DFT results

tetragonal NiSr2O3Cl (space group #129), (100) surface plane, 7.6 Å thick layer | HSE06 hybrid DFT | computed bandgap: 1.14 eV
Ta5Cr (space group C2/m) | r2SCAN meta-GGA | computed bandgap: 0.00 eV
orthorhombic Sn2Pb2SeS2Te (space group #38) | LDA+SOC | computed bandgap: 0.00 eV
trigonal Ga2In2PSb3 (space group #156), (11-20) surface plane, 6.5 Å thick layer | HISS+SOC | computed bandgap: 1.24 eV
LiBS2 (space group I-42d) | r2SCAN+D3(BJ) | computed bandgap: 2.80 eV
Al5Se8, (001) film, ~10 Å thick | TM | computed bandgap: 0.00 eV
MgHg2SeTe2 (space group Cm), (010) surface, 9.0 Å film | PBEsol+D3 | computed bandgap: 1.17 eV
triclinic Ag2BeSiTe3Se (space group #1) | HSE06 hybrid DFT | computed bandgap: 1.96 eV